Computed values

The point defect P_Zn in rhombohedral ZnInGaO4 (IGZO) (R3m, #160) (ordered approximant, net defect charge +3 e) was studied in DFT-r2SCAN, where its P off-site displacement Δr equals 0.28 Å.

Within DFT-HSE06, C_O-B_Si in quartz (silicon dioxide) (P3_221, #154) (ground-state configuration in each charge state) (remark: not checked against measurements) is found to have a relaxation volume of the defect with charge 0 of -18.7 Å^3.

a free-standing (101) slab of tetragonal (P42/nmc) HfO2 with 5 cation layers (H2O adsorbed on both surfaces at 5 per 45 Å² each, indexed to lattice parameters 3.6, 3.6 and 5.2 Å) was studied in r²SCAN+rVV10 (remark: not checked against measurements; it may have no barrier to the lower form; some molecules are loosely bound and turn easily; sensitive to the arrangement of H; only metastable; the k-mesh can miss a band edge), where its χ (bulk CBM, two-surface average) equals 1.91 eV.